DFT results

Calculations on Ca3LaGa8 in P6/mmm, no. 191 with r2SCAN yield a formation energy from the elements of -0.64 eV atom⁻¹.

Calculations on LiReIr4Zn2 in P-6m2, no. 187 (non-spin-polarized) with r2SCAN yield a formation energy from the elements of -0.20 eV atom⁻¹.

With PBEsol, we obtain for LiScIn2 in P4/mmm a formation energy from the elements of -0.42 eV atom⁻¹.

Experiment gives TlCuSe (P4/nmm) a formation enthalpy of -81.37 kJ/mol, or -0.2811 eV/atom (298 K, EMF). With r2SCAN+rVV10, we obtain for TlCuSe in Pnma, no. 62 a formation energy from the elements of -0.30 eV atom⁻¹.

Calculations on Pb2Th5O12 in I4/mmm, no. 139 with rev-vdW-DF2 yield a formation energy from the elements of -3.45 eV atom⁻¹.

With r2SCAN+rVV10, we obtain for K2InNbS4 in I-42m, no. 121 a formation energy from the elements of -1.17 eV atom⁻¹.

With r2SCAN+rVV10, we obtain for CsPbCl3 in P4/mbm, no. 127 a formation energy from the elements of -1.82 eV atom⁻¹.

Calculations on Hg2Mo2O7 in P-1, no. 2 with r2SCAN yield a formation energy from the elements of -1.63 eV atom⁻¹.